Crystal  Case  Theory  Remark  I 3d5/2 core-level shift (CLS) from the line of I bound to Hf in gas-phase HfI4 [eV]  Initial-state I 3d5/2 chemical shift referenced to Hf-bonded I in the free HfI4 molecule [eV]  I 3d5/2 BE shift due to final-state effects, referenced to I bound to Hf in HfI4 vapor [eV]
Si(100)-(2×1), with one Cl on each dimer atom  I atom (in HfI3; bonded to Hf; one of 3 alike) of reacted HfI4 (split into ClHfI3 (with Cl from the slab, with no bond to the surface) and I (on Si)), coverage 0.85 per nm²  r2SCAN ΔSCF on r2SCAN+rVV10 geometries  not checked against measurements; other products may be lower  -0.90  0.05  -0.95